{"compound": "Si-doped Σ13 (431)[-111] symmetric tilt grain boundary in fcc Cu", "system": "best interstitial site found, one segregated atom per 0.98 nm² of boundary plane", "method": "r2SCAN", "remark": "this method missed its lab check", "segregation energy from substitutional solution in bulk copper (negative when the solute is bound) [eV]": -0.17}
{"compound": "Sb at the coincidence interface of Cu(111) with Ru(0001)", "system": "substituting for Cu 3.2 Å from the interface plane, one solute atom per 0.72 nm², matched at 13:12 surface cells, rotated by 16.1°, Ru strained by -2.7% and -2.7%", "method": "r2SCAN", "remark": "not checked against measurements; an idealized interface, with no sites tried inside the Ru", "segregation energy from substitutional solution in bulk copper (negative when the solute is bound) [eV]": -0.04}
{"compound": "Nb segregant at the Ta-terminated Cu(111)/WC-type TaN(0001) coincidence interface", "system": "solute on an Cu site 1.1 Å from the interface, one per 0.66 nm², 4:3 cell match, 30° rotation, TaN strain -0.6% and -0.6%", "method": "r2SCAN", "remark": "not checked against measurements; an idealized interface, with no sites tried inside the TaN", "segregation energy from substitutional solution in bulk copper (negative when the solute is bound) [eV]": -0.24}
{"compound": "F segregated to the coincidence interface between Cu(001) and TiN(001)", "system": "0.83 nm² of interface per solute atom, surface cell ratio 13:9, relative rotation 33.7°, residual TiN strain 1.5% / 1.5%", "method": "RPBE", "remark": "not checked against measurements; an idealized interface, with no sites tried inside the TiN", "E_seg,min (from a bulk Cu substitutional site, negative if bound) [eV]": -1.97}
{"compound": "Zr at the coincidence interface of Cu(111) with Al-terminated wurtzite AlN(0001)", "system": "substituting on the most open Cu site, one solute atom per 0.72 nm², matched at 13:9 surface cells, rotated by 13.9°, AlN strained by -2.2% and -2.2%", "method": "r2SCAN", "remark": "not checked against measurements; an idealized interface, with no sites tried inside the AlN", "segregation energy from substitutional solution in bulk copper (negative when the solute is bound) [eV]": -0.07}